| Crystal | Space group | Case | Theory | Remark | Result |
|---|---|---|---|---|---|
| (10-10) La₃CSb surface | P6₃/mmc | film thickness 6.0 Å | HISS | - | electronic density of states near the Fermi level (within about 0.2 eV) 0.750 states/eV per atom |
| (101) Co₆BaAs₄ surface | I4/mmm | film thickness 7.4 Å | r²SCAN | doubtful | γ_surf 1.19 J/m2 |
| SnAl₂CdO₆ | R3 | thallium-on-cadmium substitution, 1-in-7 replacement | GAM | doubtful: the moment doesn't fit the electron count, so bands are partly filled on this k-mesh | total spin magnetic moment of the cell 0.749 μB; max. atomic spin moment m_s 0.282 μB |
| tetragonal SiS₂ | I-42d | - | HSE06+BSE | - | real part of the complex refractive index at 589 nm with excitonic effects 2.514 |
| (11-20) Zn₃CdS₂Te₂ surface | P3m1 | film thickness 6.2 Å | r²SCAN | - | γ_surf 0.33 J/m2 |
| β′-MoO₃ | - | zirconium-on-molybdenum substitution (site 2 of 2), 1-in-8 replacement | r²SCAN | - | total spin magnetic moment of the cell 2 μB; max. atomic spin moment m_s 0.744 μB |
| ordered Mg₀.₅Cd₀.₅S | P-4m2 | - | MACE-MPA-0 (machine-learned potential) | - | atomic volume 24.7 Å3/atom |
| Al₃Rh₂Hf₃ | P-62m | neutral hydrogen interstitial, supercell size: 24 atoms | r²SCAN+D3(BJ)+SOC | - | electronic density of states near the Fermi level (within about 0.4 eV) 0.402 states/eV per atom |